Simulation summary

A surface Mo atom (bonded to 14 Mo; 3.4 Å below the surface's top heavy atom; one of 16 alike) of Mo(110)-(2×1) with 0.5 ML of O in threefold hollow sites was studied in r2SCAN ΔSCF on r2SCAN+rVV10 geometries, where its molybdenum 3d5/2 electron binding energy below the Fermi level after calibration against a single experimental peak equals 228.01 eV, its binding energy offset of the molybdenum 3d5/2 photoemission peak from the substrate's own peak equals 0.11 eV, its Mo 3d5/2 initial-state shift vs. the substrate line equals 0.04 eV and its final-state component of the Mo 3d5/2 CLS (referenced to the substrate line) equals 0.07 eV.